Simulation summary

1. Sr4Cu4ScAl3N4 [I4mm]: r²SCAN formation energy -0.58 eV per atom
2. Ba3SiO5 [I4/mcm], Rh substituting for Si, 1 in 4: B3PW91 (remark: doubtful) computed widest gap near the Fermi level 2.275 eV
3. Ti3In3Al2, (10-10)-oriented film, ~13 Å thick, indexed on the ordered crystal's axes, outermost Al replaced by Ga: r²SCAN density of states within about 0.2 eV of the Fermi level 0.643 states/eV per atom
4. NiC4N2H8O4 [C2/m], 2D sheet, 1-layer: rVV10 largest spin moment on one atom 1.583 μB
5. SrMg2PtGa, (100)-oriented film, thickness of about 9 Å, with substitution of the outermost Ga by Al: HSE06 work function 3.36 eV
6. ZrGe2 [P21/m]: r²SCAN bulk modulus 117 GPa
7. V11Fe (001) [Immm], film thickness 18.6 Å: r2SCAN+rVV10 surface energy 3.09 J/m²
8. NiAg5Au2In16 [I222]: SevenNet-l3i5 (machine-learned potential) formation energy -0.09 eV per atom
9. Cu2AgInP2O8 [C2/m]: r²SCAN electron effective mass 0.56 electron masses
10. KSrRhH6 [F-43m]: PBEsol bulk modulus 36 GPa
11. Hf3Ru4Fe [P4/mmm], Ru_Hf⁰ center (8-fold site), 32-atom host supercell, chemical potentials taken from the elemental phases: r²SCAN formation energy 3.30 eV
12. Ta2Mo [C2/m]: r2SCAN+SOC density of states within about 0.2 eV of the Fermi level 0.806 states/eV per atom